Simulation summary

formula & theory & calculated band gap [eV] \\
\hline
orthorhombic Sr2Ge & HSE & 0.8 \\